3C-SiC, substitutional B impurity at the C site neighboring a substitutional N impurity at the C site (B$_\text{C}$–N$_\text{C}$), 3C polytype, charge +1, spin 1/2, about Cs symmetry, nucleus: Si with 4 C at 1.88 to 1.90 Å, 4.76 Å from the atom with the most spin, mean of 2 alike / r2SCAN on HSE06 geometries (remark: the isotropic part lacks core polarization) / ²⁹Si isotropic hyperfine coupling constant -1.80 MHz / anisotropic HF interaction constant b for ²⁹Si (defined by A∥ = a + 2b) -2.65 MHz
zircon-type ZrSiO$_4$, vacancy on the O sublattice neighboring a vacancy on the Si sublattice (V$_\text{O}$–V$_\text{Si}$), charge -3, spin 1/2, about Cs symmetry, nucleus: Si with 4 O at 1.63 to 1.64 Å, 2.93 Å from the atom with the most spin / HSE (remark: the isotropic part lacks core polarization) / ²⁹Si isotropic hyperfine coupling constant -39.6 MHz / anisotropic HF interaction constant b for ²⁹Si (defined by A∥ = a + 2b) -0.59 MHz
beta-Si$_3$N$_4$, substitutional B impurity at the Si site neighboring a substitutional Mg impurity at the Si site (B$_\text{Si}$–Mg$_\text{Si}$), charge 0, spin 1/2, about C1 symmetry, nucleus: Si with 4 N at 1.70 to 1.92 Å, 2.72 Å from the atom with the most spin / r2SCAN on HSE06 geometries (remark: the isotropic part lacks core polarization) / ²⁹Si isotropic hyperfine coupling constant -44.7 MHz / anisotropic HF interaction constant b for ²⁹Si (defined by A∥ = a + 2b) -4.17 MHz
diamond (C), substitutional B dopant neighboring a substitutional Si dopant (B$_\text{C}$–Si$_\text{C}$), charge 0, spin 1/2, about C3v symmetry, nucleus: Si with 3 C at 1.73 Å and 1 B at 1.83 Å, part of the defect, 1.83 Å from the atom with the most spin / r2SCAN on HSE06 geometries (remark: the isotropic part lacks core polarization) / ²⁹Si isotropic hyperfine coupling constant -141 MHz / anisotropic HF interaction constant b for ²⁹Si (defined by A∥ = a + 2b) -44.3 MHz
diamond cubic Si (space group Fd$\bar{3}$m), substitutional S dopant neighboring a substitutional Se dopant (S$_\text{Si}$–Se$_\text{Si}$), charge +1, spin 1/2, about C3v symmetry, nucleus: Si with 4 Si at 2.35 to 2.36 Å, 3.86 Å from the atom with the most spin, mean of 3 alike / HSE (remark: probably depends on the cell's size; sensitive to the k-mesh; the isotropic part lacks core polarization) / ²⁹Si isotropic hyperfine coupling constant -14.8 MHz / anisotropic HF interaction constant b for ²⁹Si (defined by A∥ = a + 2b) -0.46 MHz
zircon-type HfSiO$_4$, substitutional Al impurity at the Si site neighboring a substitutional P impurity at the Si site (Al$_\text{Si}$–P$_\text{Si}$), charge +1, spin 1/2, about Cs symmetry, nucleus: Si with 4 O at 1.63 Å, 3.31 Å from the atom with the most spin / DD-PBE0 on HSE06 geometries (remark: the isotropic part lacks core polarization) / ²⁹Si isotropic hyperfine coupling constant 1.43 MHz / anisotropic HF interaction constant b for ²⁹Si (defined by A∥ = a + 2b) -0.33 MHz
zinc-blende SiGe, substitutional Au impurity at the Si site (Au$_\text{Si}$), an ordered alloy, charge 0, spin 1/2, about Cs symmetry, nucleus: Si with 4 Ge at 2.35 to 2.40 Å, 4.78 Å from the atom with the most spin / r2SCAN on HSE06 geometries (remark: not the lowest state that a search found; the ground state is unsure; sensitive to the k-mesh; rough, as it's sensitive to the k-mesh; the isotropic part lacks core polarization) / ²⁹Si isotropic hyperfine coupling constant 9.93 MHz / anisotropic HF interaction constant b for ²⁹Si (defined by A∥ = a + 2b) 1.89 MHz
bixbyite Y$_2$O$_3$, substitutional N impurity at the O site neighboring a substitutional Si impurity at the Y site (N$_\text{O}$–Si$_\text{Y}$), charge +3, spin 1/2, on the Y site with 6 O at a mean 2.28 Å, about C1 symmetry, nucleus: Si with 3 O at 1.64 to 1.66 Å and 1 N at 1.81 Å, part of the defect, 1.81 Å from the atom with the most spin / PBEsol on HSE06 geometries (remark: the isotropic part lacks core polarization) / ²⁹Si isotropic hyperfine coupling constant 23.7 MHz / anisotropic HF interaction constant b for ²⁹Si (defined by A∥ = a + 2b) 0.42 MHz
alpha-quartz SiO$_2$ (space group P3$_2$21), substitutional Mg impurity at the Si site neighboring a substitutional Mg impurity at the Si site (Mg$_\text{Si}$–Mg$_\text{Si}$), charge -1, spin 1/2, about C1 symmetry, nucleus: Si with 4 O at 1.60 to 1.70 Å, 2.63 Å from the atom with the most spin / HSE (remark: the isotropic part lacks core polarization) / ²⁹Si isotropic hyperfine coupling constant 9.38 MHz / anisotropic HF interaction constant b for ²⁹Si (defined by A∥ = a + 2b) -0.72 MHz
monoclinic HfO$_2$, substitutional Si impurity at the Hf site neighboring a substitutional Sn impurity at the Hf site (Si$_\text{Hf}$–Sn$_\text{Hf}$), charge -1, spin 1/2, about C1 symmetry, nucleus: Si with 4 O at 1.65 to 1.72 Å, part of the defect, 3.92 Å from the atom with the most spin / r2SCAN on HSE06 geometries (remark: this charge is never the stable one; the isotropic part lacks core polarization) / ²⁹Si isotropic hyperfine coupling constant -25.5 MHz / anisotropic HF interaction constant b for ²⁹Si (defined by A∥ = a + 2b) -1.12 MHz
zinc-blende BN, substitutional Mg impurity at the B site neighboring a substitutional Si impurity at the B site (Mg$_\text{B}$–Si$_\text{B}$), charge +1, spin 1/2, about Cs symmetry, nucleus: Si with 4 N at 1.65 to 1.69 Å, part of the defect, 4.29 Å from the atom with the most spin / PBEsol on HSE06 geometries (remark: the isotropic part lacks core polarization) / ²⁹Si isotropic hyperfine coupling constant 0.93 MHz / anisotropic HF interaction constant b for ²⁹Si (defined by A∥ = a + 2b) -0.38 MHz
Si2N2O (space group Cmc21), Co on Si's site, charge 0, spin 5/2, about C1 symmetry, nucleus: Si with 1 O at 1.60 Å and 3 N at 1.72 to 1.73 Å, 3.21 Å from the atom with the most spin / DD-PBE0 on HSE06 geometries (remark: the isotropic part lacks core polarization) / ²⁹Si isotropic hyperfine coupling constant -3.05 MHz / anisotropic HF interaction constant b for ²⁹Si (defined by A∥ = a + 2b) -0.88 MHz